Simulation summary

Ge$_{4}$Se$_{3}$Te [Cmmm, no. 65] | PBEsol | lowest optical phonon frequency at Γ (imaginary shown as negative): -85.94 cm⁻¹
Si4GeSn3 [P2], +2.4% uniaxial strain along [001], other dimensions held | HSE12s | energy difference ΔE with respect to the unstrained lattice: 5.230 meV/atom | uniaxial stress σ (positive in tension): 2.720 GPa
AgAuIn$_{4}$ [P4/mmm, no. 123], with the lattice vectors of NiAuIn$_{4}$ | WC | mean density of states in a window of roughly ±0.2 eV centred on E$_{F}$: 0.317 states/eV per atom
ZnInCd$_{3}$ [Cm, no. 8] | PBEsol | lowest optical phonon frequency at Γ (imaginary shown as negative): 51.62 cm⁻¹
Ta$_{2}$CrFe [Fm$\bar{3}$m, no. 225], (001) biaxial strain, ε = +1% | HSE06 | volume per atom: 14.5 Å³/atom
Sr$_{2}$SeF$_{2}$ [I4/mmm, no. 139] | LDA (remark: doubtful) | hole effective mass (harmonic mean over directions): 0.816 m0
Li$_{2}$HgSnSeTe$_{3}$ [Cm, no. 8], +1.6% [010] uniaxial strain | evGW@r²SCAN | calculated E$_{g}$^dir: 1.523 eV
Sr$_{3}$CaAu$_{4}$As$_{4}$ [C2/m, no. 12] | LDA (remark: doubtful: it includes the strain energy of another functional's geometry) | mixing energy relative to SrAuAs and CaAuAs in the P63/mmc structure: 4.174 meV/atom
NaGaAs [C2/m, no. 12], at 3 gigapascals | HSE06 | volume per atom: 21.8 Å³/atom
GeTi3O8 [P2/m] | r2SCAN | bulk modulus B: 237 GPa
Ca$_{2}$SSe [P$\bar{4}$m2, no. 115] | DD-RSH-CAM | calculated VBM–CBM gap: 4.92 eV
Ca4H6BrCl [C2/m], -0.75% biaxial strain in the (010) plane | PBEsol | static ε$_{r}$: 13.6